First-principles data

[r2SCAN] ZnAg₃ in Pm3̄m: D_calc = 9.790 g/cm³, average nearest-neighbor distance ⟨dNN⟩ = 2.857 Å, length of lattice vector a = 4.041 Å, mean bond length between the Zn site and its 12 nearest neighbours = 2.857 Å